First-principles data

crystal & symmetry & system & method & result \\
\hline
rhombohedral CdAlSbTe & R3m & (11-20) face & the study of adsorption in HSE06 (starting from r2SCAN+rVV10's structures) & hybrid-DFT (HSE06) adsorption energy for *H 0.40 eV \\
tetragonal ZrVGe & I4/mmm & (001) face & the study of adsorption in HSE06 (starting from r2SCAN's structures) & hybrid-DFT (HSE06) adsorption energy for *H -0.63 eV; E_ads of OH (HSE06) -1.802 eV; atomic hydrogen adsorption energy minus OH adsorption energy with the HSE06 hybrid functional 1.17 eV \\